DFT results

amorphous InGaZnO4 (cooled at 3 K/ps), O atom (bonded to 2 In and 1 Ga; 3.04 Å from the defect) at an O vacancy (charge 0; the missing O was bonded to 3 In and 1 Zn; nearest metals Zn at 1.7 Å, In at 1.8 Å, In at 2.6 Å, In at 3.1 Å and In at 3.3 Å)
functional: r²SCAN
remark: such values missed their lab check; a learned potential made the glass
¹⁷O C_Q: 5.85 MHz
asymmetry ηQ of the quadrupole coupling tensor: 0.29